Compound	System	Theory	Ge-Ge bond length of the newly formed bond in the product [Å]	Length of the newly formed H-Ge bond in the product [Å]
clean Si(001)-2×1, with its top layer of Ge	reaction GeH4(g) → GeH3* + H* (dissociative adsorption) at the two atoms of one dimer (bare Ge and bare Ge), 2.36 nm² cell	r2SCAN+rVV10	2.41	1.54
clean (001) surface of germanium with 2×1 periodicity	reaction Ge2H6(g) → Ge2H5* + H* (dissociative adsorption) at neighbouring atoms of two dimers in one row (bare Ge and bare Ge), 2.56 nm² supercell	r2SCAN+rVV10	2.43	1.55